| crystal | symmetry | system | functional | surface energy [J/m²] |
|---|---|---|---|---|
| monoclinic Ti$_4$HfN | C2/c | (21$\bar{1}$) surface plane | r2SCAN | 2.3 |
| rhombohedral NiPbO$_3$ | R3c | (10$\bar{1}$7) surface plane | r2SCAN | 1.0 |
| monoclinic Ge$_2$SeS | P2$_1$/m | (100) surface plane | r2SCAN+rVV10 | 0.2 |
| tetragonal SnGa$_2$HgAs$_4$ | I$\bar{4}$ | (110) surface plane | r2SCAN+rVV10 | 0.7 |